{"compound": "As3Ca4Na", "space_group": "P1", "method": "r2SCAN meta-GGA", "formation energy from the elements [eV/atom]": -1.23}
{"compound": "Li2S3Sn", "space_group": "C2/m", "method": "r2SCAN meta-GGA", "formation energy from the elements [eV/atom]": -1.04}
{"compound": "Chevrel phase CaMo6S8", "method": "r2SCAN meta-GGA", "formation energy from the elements [eV/atom]": -1.03}
{"compound": "Pb2InNbO6 (lead indium niobate)", "space_group": "R3", "method": "r2SCAN meta-GGA", "formation energy from the elements [eV/atom]": -2.00}
{"compound": "FeNbO8V2", "space_group": "Cm", "method": "r2SCAN+U", "formation energy from the elements [eV/atom]": -2.44}
{"compound": "InVF6", "space_group": "Imma", "method": "r2SCAN+U", "formation energy from the elements [eV/atom]": -2.98}
{"compound": "Nd2S2Te", "space_group": "P-3m1", "method": "r2SCAN meta-GGA", "formation energy from the elements [eV/atom]": -2.19}
{"compound": "SrRh6As4", "space_group": "P-6m2", "method": "r2SCAN meta-GGA", "formation energy from the elements [eV/atom]": -0.69}
{"compound": "BeH4Na2", "space_group": "P-3m1", "method": "r2SCAN meta-GGA", "formation energy from the elements [eV/atom]": -0.27}
{"compound": "B4Lu3Ru11", "space_group": "P6/mmm", "method": "r2SCAN meta-GGA", "formation energy from the elements [eV/atom]": -0.28}
{"compound": "Cs2Li4SeTe2", "space_group": "I4/mmm", "method": "r2SCAN meta-GGA", "formation energy from the elements [eV/atom]": -1.26}
{"compound": "Ag2TeS3", "space_group": "Cc", "method": "r2SCAN+rVV10", "formation energy from the elements [eV/atom]": -0.09}
{"compound": "N3OU5", "space_group": "P2_1/m", "method": "r2SCAN meta-GGA", "formation energy from the elements [eV/atom]": -1.56}
{"compound": "NO2Si", "space_group": "Fdd2", "method": "r2SCAN meta-GGA", "formation energy from the elements [eV/atom]": -2.26}
{"compound": "HAsO3 (metaarsenic acid)", "space_group": "P-1", "method": "r2SCAN+rVV10", "formation energy from the elements [eV/atom]": -1.20}
{"compound": "(BCl3)(BrCl)", "space_group": "Cm", "method": "r2SCAN+D4", "formation energy from the elements [eV/atom]": -0.77}
{"compound": "CoGeMnRh", "space_group": "F-43m", "method": "r2SCAN meta-GGA", "formation energy from the elements [eV/atom]": -0.42}
{"compound": "BeSiV6", "space_group": "Pm-3", "method": "DFT (PBE)", "formation energy from the elements [eV/atom]": -0.21}
{"compound": "LiBePO4 (lithium beryllium phosphate)", "space_group": "Cc", "method": "HSE06 hybrid DFT", "formation energy from the elements [eV/atom]": -2.60}
{"compound": "RhVO4 (rhodium vanadate)", "space_group": "P2_1", "method": "r2SCAN meta-GGA", "formation energy from the elements [eV/atom]": -1.85}
{"compound": "FeKO8Sn3", "space_group": "Cm", "method": "r2SCAN+U", "formation energy from the elements [eV/atom]": -1.91}
{"compound": "Ge3HoNi", "space_group": "Cmmm", "method": "r2SCAN meta-GGA", "formation energy from the elements [eV/atom]": -0.60}
{"compound": "CsLuO2", "space_group": "P4/nmm", "method": "r2SCAN+rVV10", "formation energy from the elements [eV/atom]": -2.90}
{"compound": "Co3Sb2O6", "space_group": "P-1", "method": "r2SCAN+U", "formation energy from the elements [eV/atom]": -1.23}
{"compound": "OSeZr", "space_group": "P4/nmm", "method": "r2SCAN+rVV10", "formation energy from the elements [eV/atom]": -2.68}
{"compound": "Mg3S2Te", "space_group": "P6_1", "method": "r2SCAN meta-GGA", "formation energy from the elements [eV/atom]": -1.42}
{"compound": "CsRbSe", "space_group": "F-43m", "method": "DFT (PBE)", "formation energy from the elements [eV/atom]": -1.06}
{"compound": "BiBr6Li", "space_group": "P312", "method": "HSEsol", "formation energy from the elements [eV/atom]": -0.65}
{"compound": "PrNi3O6", "space_group": "C2", "method": "r2SCAN meta-GGA", "formation energy from the elements [eV/atom]": -1.67}
{"compound": "AgF4Li2", "space_group": "P2_1/c", "method": "r2SCAN meta-GGA", "formation energy from the elements [eV/atom]": -2.32}
{"compound": "La4P3", "space_group": "R-3m", "method": "r2SCAN+rVV10", "formation energy from the elements [eV/atom]": -1.52}
{"compound": "AgCrSe2 (silver chromium diselenide)", "space_group": "P6_3mc", "method": "r2SCAN meta-GGA", "formation energy from the elements [eV/atom]": -0.56}